Computed values

MgCa3N2 (space group C2/m) / r²SCAN+rVV10 / electric field gradient Vzz at Mg: 2.41 ×10²¹ V/m² / EFG asymmetry parameter η at the Mg site: 0.10 / magnitude of the Mg quadrupole coupling constant: 11.6 MHz / highest NQR transition frequency for Mg: 3.47 MHz
Cu2CaKCl6 (space group P-1) / r²SCAN+U+rVV10 / magnitude of the Ca quadrupole coupling constant: 0.778 MHz / highest NQR transition frequency for Ca: 0.166 MHz / electric field gradient Vzz at Cu: 2.22 ×10²¹ V/m² / EFG asymmetry parameter η at the Cu site: 0.88 / magnitude of the Cu quadrupole coupling constant: 11.8 MHz / highest NQR transition frequency for Cu: 6.63 MHz
Sn2AgCaTe4 (space group P2/m) / r²SCAN+rVV10 / R(450 nm): 48 % / R(550 nm): 42 % / R(633 nm): 40 % / R(650 nm): 40 %
SnSrSe2 (space group P4/mmm) / HSE06 / theoretical Eg^dir: 0.28 eV / theoretical energy gap including spin-orbit interaction: 0.16 eV / theoretical min. direct gap (incl. SOC): 0.16 eV
ReWV6 (space group P4/mmm) / r2SCAN / net magnetic moment μ: 0.00 μ_B/atom
AlLiCs2Cl6 (space group P-3m1) / r²SCAN+rVV10 / formation energy per atom: -2.20 eV/atom
WMo (space group Cmme) / r2SCAN / number of electrons in occupied 5d states per W atom: 4.9 / occupied W 5d band center relative to the Fermi level: -3.23 eV / number of electrons in occupied 4d states per Mo atom: 5.1 / occupied Mo 4d band center relative to the Fermi level: -3.02 eV
SrSn6Bi2 (space group C2/m) / r²SCAN+rVV10 / mean atoms-in-molecules (AIM) charge on Sr: 1.37 e / mean atoms-in-molecules (AIM) charge on Sn: -0.14 e / mean atoms-in-molecules (AIM) charge on Bi: -0.28 e
UAgKSe3 (space group Cmcm) / r²SCAN+rVV10 / n-type DOS effective mass: 5.6 m₀ / CB effective density of states at 300 K: 3.4e+20 per cm³ / energy separation to the next conduction band of the same spin: 0.00 eV / energy of the opposite-spin conduction band minimum above the CBM: 0.94 eV / mh: 1.6 m₀ / hole DOS mass mdh: 1.3 m₀
InAu12Pd3 (space group P4/mmm) / r2SCAN / N(EF) with SOC: 0.29 per eV per atom
Ag2Mn3V3O12 (space group C2/c) / r²SCAN+U / second-order elastic constant C46: -1.6 GPa
Nb2TeSe3 (space group P3m1) / HSE06 / theoretical energy gap: 0.00 eV
ZnLi2K3F8 (space group C2/m) / r2SCAN / n-type DOS effective mass: 16 m₀ / CB effective density of states at 300 K: 1.5e+21 per cm³ / energy separation to the next conduction band of the same spin: 0.00 eV / hole DOS mass mdh: 27 m₀ / Nv at 300 K: 3.5e+21 per cm³ / separation of the two highest valence bands in the VBM spin channel: 0.00 eV
Ni9Sb2As (space group P4/mmm) / r2SCAN / atomic volume: 12.1 Å³ per atom
HfFeBi2O6 (space group P2_1/c) / r²SCAN+U / first-neighbor distance r(Fe–O): 2.08 Å / first-neighbor distance r(Hf–O): 2.09 Å / first-neighbor distance r(Bi–O): 2.23 Å
AmCmV2O8 (space group I-4m2) / r2SCAN / mean atoms-in-molecules (AIM) charge on Am: 2.23 e / average Bader charge of Cm: 2.23 e / mean atoms-in-molecules (AIM) charge on V: 2.26 e / mean atoms-in-molecules (AIM) charge on O: -1.12 e
AgCoI4 (space group I-4) / r²SCAN+U+rVV10 / N(EF) with SOC: 0.79 per eV per atom
MnFe2P3O12 (space group Pm) / r²SCAN+U / me* along b: 1.4 m₀ / electron effective mass along a: 10 m₀
C12H12CoN4O4 (space group C2/c) / r²SCAN+rVV10 (remark: elastically unstable) / second-order elastic constant C46: -7.0 GPa
CuPdMg3 (space group Cmcm) / r2SCAN / L*: 87 / CIE a*: -3 / color parameter b*: 2 / metric chroma C*ab: 4
AlBa2Ge3 (space group Fmmm) / r2SCAN / number of electrons in occupied 4p states per Ge atom: 3.3 / occupied Ge 4p band center relative to the Fermi level: -2.90 eV
HgCs (space group P-1) / HSE06 / theoretical energy gap: 0.00 eV
Zr2Si (dizirconium silicide) (space group I4/mcm) / r2SCAN / rigidity modulus: 95.2 GPa / elastic modulus: 230 GPa / Poisson's coefficient ν: 0.21 / ρ: 6.01 g cm⁻³ / incompressibility K: 132 GPa / universal anisotropy index A^U: 0.13; vs lab value: density 5.96 g/cm³ (C16 tetragonal)
Au6Pt2Mn (space group C2/m) / r2SCAN / max. atomic-sphere spin moment ms: 4.26 μB